{"compound": "Hf4PdH2", "space_group": "I4/mmm, tetragonal", "method": "DFT (PBEsol)", "volume [A^3/atom]": 15.1}
{"compound": "LaIrSe", "space_group": "P4/nmm", "method": "r2SCAN meta-GGA", "volume [A^3/atom]": 24.1}
{"compound": "SrGa2P2", "space_group": "P6_3/mmc, hexagonal", "method": "r2SCAN+rVV10", "volume [A^3/atom]": 22.1}
{"compound": "Na2TaVO6", "space_group": "R3", "method": "r2SCAN meta-GGA", "volume [A^3/atom]": 11.2}
{"compound": "Ba2CuAsF2", "space_group": "R3m, rhombohedral", "method": "r2SCAN meta-GGA", "volume [A^3/atom]": 22.5}
{"compound": "KLi3TiSe4", "space_group": "R3m, rhombohedral", "method": "r2SCAN+rVV10", "volume [A^3/atom]": 26.5}
{"compound": "NaBa3Ir4", "space_group": "P63/mmc", "method": "r2SCAN+rVV10", "volume [A^3/atom]": 28.4}
{"compound": "KCu2TaS4", "space_group": "Ama2, orthorhombic", "method": "r2SCAN meta-GGA", "volume [A^3/atom]": 23.7}